Computed values

We ran ωB97M-V//ωB97X-D3(BJ) on the gas-phase reaction SiCl(CH3)3 + SiH(OSiH3)3 → SiH(CH3)3 + SiCl(OSiH3)3 (second reactant: a molecular model of a hydride; surface modeled: silica) (remark: not checked against measurements) and found that its free enthalpy of reaction ΔrG at 100 °C and 1 bar is 7.0 kJ/mol, its free enthalpy of reaction ΔrG at 200 °C and 1 bar is 6.8 kJ/mol, its free enthalpy of reaction ΔrG at 300 °C and 1 bar is 6.6 kJ/mol and its free enthalpy of reaction ΔrG at 400 °C and 1 bar is 6.6 kJ/mol.